DFT results

| crystal | symmetry | case | measured | functional | remark | E_f [eV] |
|---|---|---|---|---|---|---|
| HfZrSi2O8 | I-4m2 | Hf(Si)⁰ center (site 1 of 2), 36 atoms per supercell, pure elements as reference | - | DFT-PBEsol | doubtful | 1.2 |
| PbSb2O6-type SrSb2O6 | P-31m | neutral Sb interstitial, 27-atom cell, from the pure elements | - | DFT-PBE | - | 3.5 |
| SrCaC2O6 | Pmc21 | neutral Ca vacancy, 40-atom cell, from the pure elements | - | WC | - | 9.8 |
| GaS | - | neutral S vacancy in a sheet, 36-atom cell, Ga-rich | - | vdW-DF2 | doubtful: it includes the strain energy of another functional's geometry | 1.0 |
| W | - | Va(W)⁰ center, 32 atoms per supercell, pure elements as reference | W (bcc, Im-3m): vacancy formation energy = 3.6 eV (quenching) | PET-OMAD-S (machine-learned potential) | - | 3.5 |
| Nb3WSi8 | Immm | neutral Si vacancy (site 3 of 3), 36-atom cell, from the pure elements | - | DFT-PBE | - | 3.1 |
| TiSi5C6 | P3m1 | Si(C)⁰ center (site 3 of 6), 48 atoms per supercell, pure elements as reference | - | DFT (LDA) | doubtful: it includes the strain energy of another functional's geometry | 1.0 |
| Ge4SSeTe2 | Pm | neutral Te vacancy (site 1 of 2), 32-atom cell, from the pure elements | - | PW91 | doubtful: it includes the strain energy of another functional's geometry | 1.8 |
| GaAlAs2 | C222 | Va(As)⁰ center (site 2 of 2), 24 atoms per supercell, pure elements as reference | - | PET-MAD-S 1.6 (machine-learned potential) | - | 4.0 |
| Be4TeO7 | F-43m | neutral H interstitial, 48-atom cell, from the pure elements | - | SevenNet-0 (machine-learned potential) | - | -0.6 |
| β-Si3N4 | P63/m | Li(i)⁰ center, 42-atom cell, N-rich growth conditions | - | DFT-r2SCAN | - | 2.6 |
| GeSi2N4 | Pm | Ge(i)⁰ center, 42 atoms per supercell, pure elements as reference | - | DFT-PBEsol | - | 5.0 |
| InAu7O4 | C2/m | Va(Au)⁰ center (site 4 of 4), 36 atoms per supercell, pure elements as reference | - | MACE-MPA-0 (machine-learned potential) | - | -0.5 |
| CGeSi14 | P-4m2 | neutral Si vacancy (site 3 of 4), 32-atom cell, from the pure elements | - | SCAN | doubtful: it includes the strain energy of another functional's geometry | 3.5 |
| MoSSe | Pnma | Se(S)⁰ center, 24 atoms per supercell, pure elements as reference | - | optB88-vdW | doubtful: it includes the strain energy of another functional's geometry | 0.7 |
| B1 InN | - | O(i)⁰ center, 32-atom cell, N-rich growth conditions | - | DFT-PBE | doubtful: it includes the strain energy of another functional's geometry | 0.8 |